Within the RPA on formation and cohesion (on PBEsol's orbitals), orthorhombic B1 Y1 in Cmcm is found to have a formation energy by the RPA of -0.44 eV per atom and a cohesive energy by the RPA of 5.20 eV per atom.

monoclinic In1 O9 Ta3 in C2 was studied in HSE06, where its volume equals 12 Å³ per atom.

Within r²SCAN+rVV10, monoclinic Ir5 Se8 Tl1 in C2/m is found to have a formation energy of -0.3 eV per atom.

monoclinic Cs1 Cu1 F3 in C2/c was studied in r2SCAN, where its density equals 4.64 g/cm³, its energy above competing phases equals 17 meV/atom and its cohesive energy equals 3.78 eV/atom.

monoclinic Lu1 N1 S2 Zr1 in P2₁/c was studied in the Bethe-Salpeter equation (on r²SCAN's bands), where its binding energy of the lowest singlet exciton by the Bethe-Salpeter equation equals 0.179 eV and its height of the first bright exciton above the lowest singlet equals 28 meV.

Within r2SCAN, RbDyO2 in R-3m (remark: 4f moments left out) is found to have a net magnetic moment of 0.0 μB per atom.

Within r²SCAN+rVV10, tetragonal Li2 Mg1 Se4 Si1 in P4̄2c is found to have a formation energy of -1.1 eV per atom.

inverse perovskite Tb₃InN was studied in PBE, where its formation energy equals -1.0 eV per atom.

Within r2SCAN, monoclinic Co1 F4 in P2₁/c (remark: the magnetic order is undecided) is found to have a largest atomic moment of 2.16 μB, a magnetisation of 0.00 T and a lead of parallel spins over the best other order of -1 meV per magnetic atom.

Within r²SCAN+rVV10, Ga2SnSe3 in P3m1 is found to have a volume of 27 Å³ per atom.

orthorhombic Al1 Ba2 Se5 Y1 in Cmc2₁ was studied in r²SCAN+rVV10, where its formation energy equals -2.0 eV per atom.

Within r2SCAN, YNi4CuSi3 in Cmcm is found to have a formation energy of -0.6 eV per atom.

Y2SnC6 in P-3m1 was studied in r²SCAN+rVV10, where its formation energy equals -0.3 eV per atom.

tetragonal Ge2 Pt2 U1 in P4/nmm was studied in r2SCAN, where its largest atomic moment equals 2.57 μB, its magnetisation equals 0.00 T, its size of the spin polarisation at Fermi level equals 0.0 % and its lead of parallel spins over the best other order equals -126 meV per magnetic atom.

Within r²SCAN+U, monoclinic Co1 Fe3 O6 in C2 is found to have a net magnetic moment of 0.6 μB per atom.

tetragonal Pb2 Pt1 in I4/mcm was studied in r2SCAN, where its formation energy equals -0.2 eV per atom.

Within DD-r²SCANH with spin-orbit coupling, tetragonal Bi1 F1 O3 Th1 in P4/nmm is found to have a calculated band gap of 4.5 eV.

orthorhombic Al4 Au2 Ga6 Pt3 in Immm was studied in r2SCAN, where its calculated band gap equals 0.0 eV.

Within PBE, tetragonal H2 Mg1 O5 P2 in P4̄ is found to have a volume of 21 Å³ per atom.

rhombohedral Ba2 F12 Ni3 in R3̄ was studied in r²SCAN+U, where its volume equals 14 Å³ per atom.

Within r2SCAN, trigonal Au2 Cs2 Sb1 in P3̄m1 is found to have a density of 6.48 g/cm³ and an energy above competing phases of 35 meV/atom.

hexagonal F6 P1 Rb1 in P6₃mc was studied in r2SCAN, where its volume equals 19 Å³ per atom.

CsNiWCl6 in P312 was studied in r²SCAN+U+rVV10, where its volume equals 30 Å³ per atom.

hexagonal Eu1 Hg1 Pb1 in P6₃mc was studied in r2SCAN, where its shear modulus equals 23.8 GPa and its Young's modulus equals 60 GPa.